wadeite (K2ZrSi3O9); diffusion Monte Carlo on cohesion (with LDA's fixed nodes, against r²SCAN+rVV10); DMC correction to the cohesive energy -0.05 eV per atom
Sr6Co3RuO12 in R32; r²SCAN+U; ρ 5.85 g/cm³; E_compound − E_competing phases 33 meV/atom
cobalt blue (CoAl2O4); r²SCAN+U; mean atomic volume 9.5 Å³ per atom
Sc2ZrWO8 in I-4; DFT (r2SCAN); enthalpy of formation -3.28 eV per atom
SrMg2Bi2 in P-3m1, (20-21) surface plane; DFT (r2SCAN); E_surf 0.52 J/m2
Li2PtGa in F-43m; DFT (r2SCAN); phonon-limited resistivity at 300 K along the most conductive direction (r2SCAN) 8.68 μΩ·cm; maximum-to-minimum directional resistivity ratio from the r²SCAN functional 1.00; phonon-limited resistivity at 77 K from the Ziman formula (r2SCAN) 1.49 μΩ·cm; temperature coefficient of the phonon-limited resistivity at 300 K in r2SCAN 0.370 % per K; Drude relaxation time at 300 K (r2SCAN) 9.9 fs; unscreened plasma frequency ω_p from the r²SCAN functional 7.56 eV
K2LiMnH6 in Fm-3m; DFT (r2SCAN); enthalpy of formation -0.20 eV per atom
orthorhombic MgSiN2 in Pna21, (2 1 0) surface plane; r²SCAN+rVV10 (remark: may be polar); E_surf 2.52 J/m2
BaAg2MnV2O8 in P-3, transition: either; HSE06 fit to orders, Monte Carlo; ordering temperature from exchange parameters fitted to HSE06 energies of magnetic orderings 2.0 K
ScMn2Ga5 in P4/mmm; DFT (r2SCAN); shear modulus G 57 GPa; Young's modulus E 139 GPa
NaMgAs in P4/nmm; r²SCAN+rVV10; ρ 2.99 g/cm³; E_compound − E_competing phases -96 meV/atom; atomisation energy per atom 2.79 eV per atom
CaV3O8 in C2/m; r²SCAN+U+rVV10; bulk modulus B_0 71 GPa
Mn6Co5Ga in Cmmm; DFT (r2SCAN); energy lowering of the zero-strain spin configuration with respect to the most stable collinear configuration 0.0 meV per magnetic atom
orthorhombic YNiO3; DFT (r2SCAN); energy lowering from the most stable collinear to a non-collinear spin structure 0.0 meV per magnetic atom; energy gain of noncollinear order at fixed geometry 0.0 meV per magnetic atom; noncoplanar stabilization energy relative to the most stable coplanar or collinear spin configuration 0.0 meV per magnetic atom; energy gain of the lowest magnetic state found (collinear or noncollinear) over the trial's own order 0.0 meV per magnetic atom; net magnetization per magnetic atom after relaxation of the spin directions 1.00 Bohr magnetons; magnetisation μ₀M with spins free to rotate 0.22 T
Nb2Mn3Co in P63/mmc; DFT (r2SCAN); bulk modulus B_0 147 GPa
K3B6O10Br in R3m; r²SCAN+rVV10; enthalpy of formation -2.57 eV per atom
(SOF3)(AsF6) in Pnma; hybrid DFT (HSE06); calculated E_g (direct) 7.35 eV
MgZnS2 in P-4m2; hybrid DFT (HSE06); calculated E_g (direct) 3.76 eV; ρ 2.99 g/cm³; E_compound − E_competing phases 22 meV/atom
Ca2CrNbO6 in P21/c; r²SCAN+DMFT at 600 K; percentage of magnetic-ion-derived states at the poorer edge of the DMFT gap E_g, reported as 0 if E_g is zero or set by a wide band 46 %
Li2SnTe3 in Cc; hybrid DFT (HSE06); calculated E_g (direct) 1.57 eV
HfZrO4 in P-1; hybrid DFT (HSE06); calculated electronic band gap 5.40 eV
Be2(BO3)F in R-3c, (0001) surface; DFT (r2SCAN) (remark: may be polar); E_surf 2.05 J/m2
CaSiTeO6 in P312; SCAN; mean atomic volume 11.8 Å³ per atom
rock-salt DyP; DFT (r2SCAN); shear modulus G 66.5 GPa; Young's modulus E 161 GPa
Mo3Mn3C in Fd-3m; r²SCAN+DMFT at 600 K with a fixed double counting, paramagnetic; PM-state E_gap (DMFT) 0.0 eV; largest DMFT instantaneous on-site magnetic moment (z component) 2.29 Bohr magnetons; largest screened local moment along one axis from paramagnetic DMFT 0.91 Bohr magnetons
LiBiCl4 in Cmmm; r²SCAN+rVV10; net magnetization 0.00 μB per atom
Fe3Ir8 in C2/m, (1 1 2) surface plane; r²SCAN+rVV10; work function 5.10 eV
La3Ni4Ga4 in I-43m; DFT (r2SCAN); shear modulus G 39 GPa; Young's modulus E 104 GPa
Ba2SrTeO6 in C2/m; G0W0@r²SCAN (with r²SCAN's spin-orbit coupling added); calculated minimum direct band gap (G0W0+SOC) 6.12 eV; calculated E_g,dir − E_g (G0W0+SOC) 0.09 eV
Ca3MoO6 in R-3; DFT (r2SCAN); shear modulus G 52 GPa; Young's modulus E 135 GPa
Zr2GeTe in P63/mmc; DFT (r2SCAN); mean atomic volume 22.7 Å³ per atom
AgCu3V4O12 in Im-3; DFT (r2SCAN); ρ 6.05 g/cm³; E_compound − E_competing phases 63 meV/atom; atomisation energy per atom 5.22 eV per atom